crystal & space group & functional & remark & alloy formation enthalpy from the Imm2 parent compounds Sn2GeSiO8 and Zr2GeSiO8 [meV per atom] \\
\hline
ZrSnGeSiO8 & Imm2 & MACE-MPA-0 (machine-learned potential) & doubtful: the cell and its end members may not have kept one structure & 15.56 \\